DFT results

Q: What does r²SCAN give for CdTe (cadmium(II) telluride) (space group F-43m) (under uniaxial compression along [100], all other stress components relaxed)?
A: The distance between the Cd-Te neighbours that the load stretches most (at 10% compressive strain) is 2.830 Å, the distance between the Cd-Te neighbours that the load stretches most (at 12% compressive strain) is 2.830 Å, the distance between the Cd-Te neighbours that the load stretches most (at 14% compressive strain) is 2.832 Å, the distance between the Cd-Te neighbours that the load stretches most (at 16% compressive strain) is 2.833 Å, the distance between the Cd-Te neighbours that the load stretches most (at 18% compressive strain) is 2.835 Å and the distance between the Cd-Te neighbours that the load stretches most (at 20% compressive strain) is 2.838 Å.